First-principles data

We ran r2SCAN+rVV10 on Hf₂LuCsO₆ (Cmcm, orthorhombic) and found that its formation energy is -3.50 eV per atom.
When Ir₂SrLi₂O₇ (I4/mmm, tetragonal) is calculated with DFT-r2SCAN, the formation energy is -1.52 eV per atom.
We ran r2SCAN+rVV10 on Cs2HgSnS4 (I-42m) and found that its formation energy is -0.91 eV per atom.
When CdCN2 (R-3m) is calculated with DFT-PBE, the formation energy is 0.11 eV per atom.
We ran DFT-r2SCAN on tungsten dioxide (P2₁, monoclinic) and found that its formation energy is -2.10 eV per atom. Experimentally, WO2 (P21/c) has a formation enthalpy of -560.3 kJ/mol (298 K).
When Cs2CoMnCl6 (P-3m1) is calculated with r2SCAN+U+rVV10, the formation energy is -1.80 eV per atom.
When Rb₄IBr₃ (Pm3̄m, cubic) is calculated with rev-vdW-DF2, the formation energy is -1.72 eV per atom.
When Pd₂CsSe₂ (R3̄m, rhombohedral) is calculated with HSEsol, the formation energy is -0.80 eV per atom.
When Fe₄NbP₂ (P4₂/mnm, tetragonal) is calculated with DFT-r2SCAN, the formation energy is -0.41 eV per atom.
When β-LiAsSe₂ is calculated with DFT-r2SCAN, the formation energy is -0.64 eV per atom.
We ran DFT-r2SCAN on Pt₅Si₂ (Immm, orthorhombic) and found that its formation energy is -0.68 eV per atom.
When CrVO₅P (C2/c, monoclinic) is calculated with DFT-r2SCAN, the formation energy is -2.45 eV per atom.
We ran DFT-r2SCAN on GaSc₂Li (Fm3̄m, cubic) and found that its formation energy is -0.37 eV per atom.
When BiAuRb₆Te (Imm2, orthorhombic) is calculated with r2SCAN+rVV10, the formation energy is -0.61 eV per atom.
When K2Ni3Se4 (Fddd) is calculated with DFT-PBE, the formation energy is -0.64 eV per atom.
When Hf₂IBr₃ (Cm, monoclinic) is calculated with r2SCAN+rVV10, the formation energy is -1.19 eV per atom.
We ran r2SCAN+D4 on H₄POCl (Cm, monoclinic) and found that its formation energy is -0.58 eV per atom.
We ran r2SCAN+rVV10 on Th₃O₂Te₃Cl₂ (P2₁/m, monoclinic) and found that its formation energy is -2.56 eV per atom.
We ran PBE0 on Na₂Ca₂C₃O₉ (Amm2, orthorhombic) and found that its formation energy is -2.16 eV per atom.
When Cs2CuF6 (Fm-3m) is calculated with DFT-PBE, the formation energy is -1.99 eV per atom.
We ran DFT-r2SCAN on calcium selenate (I4₁/a, tetragonal) and found that its formation energy is -1.81 eV per atom. When CaSeO4 (phase not stated) is measured, the formation enthalpy is -265.25 kcal/mol (298 K).
We ran DFT-r2SCAN on Mn₃O₁₀P₂ (P1̄, triclinic) and found that its formation energy is -2.17 eV per atom.
When PtGeS (Pmn2₁, orthorhombic) is calculated with DFT-r2SCAN, the formation energy is -0.65 eV per atom.
We ran DFT-PBE on TiTl₂O₃ (P2₁/m, monoclinic) and found that its formation energy is -1.90 eV per atom.
When Heusler InAu₂Dy is calculated with DFT-PBE, the formation energy is -0.72 eV per atom.
When AlTeI (P2₁/m, monoclinic) is calculated with r2SCAN+rVV10, the formation energy is -0.63 eV per atom.
We ran r2SCAN+rVV10 on BC₈N (Pc, monoclinic) and found that its formation energy is -0.25 eV per atom.
When Mn2O3 (Pmma) is calculated with DFT-r2SCAN, the formation energy is -1.99 eV per atom. In experiments on Mn2O3 (phase not stated), the formation enthalpy is -971 kJ/mol (298 K).
When Hf₂BTe₂ (R3̄m, rhombohedral) is calculated with r2SCAN+rVV10, the formation energy is -0.78 eV per atom.
We ran DFT-PBE on Ir₂Sc₂Lu₅S₂ (Imm2, orthorhombic) and found that its formation energy is -1.11 eV per atom.
When OsCr₃B₂ (Cm, monoclinic) is calculated with DFT-r2SCAN, the formation energy is -0.25 eV per atom.
We ran DFT-r2SCAN on FeNiO₃ (R3, rhombohedral) and found that its formation energy is -1.36 eV per atom.